First-principles data

PET-OMAD-S (machine-learned potential) predicts that a neutral Ar interstitial (Ar_i) in wurtzite mercury sulfide (space group P6_3mc) (36-atom supercell, S-rich conditions) has a ΔEf of 2.25 eV.